Simulation summary

DFT (PBEsol) gives Ca3MgPd2Ag (space group Cmcm, no. 63) a resistivity at 300 K of 14.5 μΩ cm.